{"compound": "Sr₂In₂O₅(100) [Ima2]/BaTiO₃(110) [P4mm] heterostructure", "method": "r2SCAN+rVV10 with HSE06 band edges", "valence offset (film less substrate) [eV]": 0.919, "conduction offset (film less substrate) [eV]": -0.0666}
{"compound": "Pm-3m Pd3Sn(111) on P-421m BaS3(001)", "method": "r2SCAN+rVV10", "shortest distance across [Å]": 2.37, "interface dipole [eV]": -0.392}
{"compound": "TaNi₃(001) [Pmmn]/LaCuOSe(101) [P4/nmm] stack", "method": "r2SCAN+rVV10", "shortest distance across [Å]": 1.92, "interface dipole [eV]": 0.791}
{"compound": "LaOBr(001) [P4/nmm]/BaMg₂Sb₂(0001) [P-3m1] stack", "method": "r2SCAN+rVV10", "work of separation [J/m²]": 0.322, "shortest distance across [Å]": 2.80, "interface dipole [eV]": -0.488}
{"compound": "ZrSi₂(021) [Cmcm]/Cr₅B₃(101) [I4/mcm] stack", "method": "r2SCAN+rVV10", "work of separation [J/m²]": 3.98, "shortest distance across [Å]": 1.94, "contact potential [eV]": -0.0344}
{"compound": "Ni₃Se₂(10-11) [R32]/CdP₂(100) [Pna2₁] interface", "method": "r2SCAN+rVV10 with HSE06 band edges", "remark": "this method failed a lab check: a barrier's change between two metals on one substrate", "electron barrier [eV]": 1.27, "hole barrier [eV]": 0.845}
{"compound": "RbTmS₂(0001) [R-3m]/TiO₂(101) [I4₁/amd] stack", "method": "r2SCAN+rVV10", "work of separation [J/m²]": 0.427, "shortest distance across [Å]": 2.82, "interface dipole [eV]": -3.70}
{"compound": "Ni(111) bonded to LaAlO₃(11−20) (rhombohedral perovskite type)", "method": "r2SCAN+rVV10 with HSE06 band edges", "electron barrier [eV]": 1.60}
{"compound": "vertical BiITe/MgAl₂Se₄ heterostructure of monolayers", "method": "r2SCAN+rVV10 with HSE06 band edges", "remark": "this method failed a lab check: barrier for holes", "hole barrier from the lower sheet into the upper [eV]": 0.388}
{"compound": "film of LaTl on Al₂O₃", "method": "r2SCAN", "remark": "a learned potential made the glass", "work function of the parted electrode [eV]": 2.65, "unrelaxed work of separation [J/m²]": 2.22}
{"compound": "Li₂Te(111) [Fm-3m]/GaAs(111)B [F-43m] heterostructure", "method": "r2SCAN+rVV10 with HSE06 band edges", "valence offset (film less substrate) [eV]": -0.631, "conduction offset (film less substrate) [eV]": 0.982}
{"compound": "Ag(111) [Fm-3m]/Cu₂CdSnTe₄(101) [I-42m] stack, coincidence cell 3", "method": "r2SCAN+rVV10", "remark": "this method failed a lab check: work of separation", "work of separation [J/m²]": 1.33}